Simulation summary

| crystal | space group | case | theory | result |
|---|---|---|---|---|
| VO$_{2}$(IO$_{3}$) | Pc, no. 7 | scheme: MBD-FI, parts: layers | HSE06+MBD-FI (on r2SCAN+D4's structures) | HSE06 exfoliation energy per unit area with many-body dispersion (MBD-FI) 31.0 meV Å⁻² |
| calcite-type AlBO3 | R-3c | - | HSE06 hybrid DFT | calculated bandgap 8.0 eV |